r2SCAN ΔSCF on r2SCAN+rVV10 geometries predicts that an O atom (in O3; bonded to O, and to C of the surface; accepting an H bond from O) of reacted O3 (turned into CH3O3 (with CH3 from the slab, on Si)) on (101) surface of α-cristobalite SiO$_2$ bearing 2.4 trimethylsiloxy and 2.4 OH groups per square nanometer (coverage 0.61 × 10¹⁴ cm⁻²) (remark: not checked against measurements; one of several forms of this termination; other products may be lower) has an initial-state part of the O 1s shift (relative to O bonded to 2 O in gaseous O3) of -6.19 eV.